low-density a-InGaZnO4 (ρ = 4.75 g/cm³), O atom (bonded to 3 In; 2.98 Å from the defect) at an O vacancy holding one H (charge -1; as H on metal; the missing O was bonded to 3 In; nearest metals In at 2.0 Å, In at 2.6 Å, In at 2.9 Å, Zn at 3.1 Å and In at 3.6 Å) by LAK on r²SCAN geometries (remark: such values missed their lab check; a learned potential made the glass; metals trap two of the electrons, and in HSE06 such forms are almost never as stable as charge +1) => nuclear quadrupole coupling constant C_Q of ¹⁷O 4.04 MHz